Crystal & Symmetry & Case & Functional & Remark & Result \\
\hline
WCr3 & Fm-3m & - & PBEsol+SOC & - & calculated electronic band gap 0.00 eV \\
(110) tetragonal PdCo4Sc5 surface & P4/mmm & thickness t = 8.7 Å & hybrid DFT (HSE06) & doubtful: it includes the strain energy of another functional's geometry & surface formation energy 1.88 J/m^2 \\